amorphous InGaZnO4 of low density (5.53 g/cm³), In atom (bonded to 5 O; 3.64 Å from the defect) at interstitial H (charge +1; as a hydroxyl; nearest metals Ga at 2.3 Å, Zn at 2.6 Å, Zn at 2.9 Å, Zn at 3.6 Å and Zn at 3.6 Å)
functional: HSE06 on r2SCAN geometries
remark: such values missed their lab check, which had only other elements; a learned potential made the glass; includes a lasting rearrangement of the glass
quadrupole coupling C_Q of ¹¹⁵In: 184 MHz

amorphous oxide with a metal composition of In:Ga:Zn = 4:1:1, In atom (bonded to 6 O; 2.57 Å from the defect) at interstitial H (charge +1; as a hydroxyl; nearest metals In at 2.5 Å, In at 2.6 Å, In at 2.8 Å, Ga at 3.1 Å and In at 3.1 Å)
functional: LAK on r2SCAN geometries
remark: such values missed their lab check, which had only other elements; a learned potential made the glass; the sign means little, as η is near 1
quadrupole coupling C_Q of ¹¹⁵In: 237 MHz

amorphous indium gallium oxide with an atomic In:Ga ratio of 3:1, In atom (bonded to 5 O at 2.10 to 2.18 Å), defect-free quenched configuration #4
functional: DFT (r2SCAN)
remark: such values missed their lab check, which had only other elements; a learned potential made the glass
quadrupole coupling C_Q of ¹¹⁵In: 144 MHz
field-gradient asymmetry η: 0.45

amorphous oxide with a metal composition of In:Ga:Zn = 4:2:3, In atom (bonded to 5 O at 2.02 to 2.33 Å), defect-free quenched configuration #3
functional: LAK on r2SCAN geometries
remark: such values missed their lab check, which had only other elements; a learned potential made the glass
quadrupole coupling C_Q of ¹¹⁵In: 193 MHz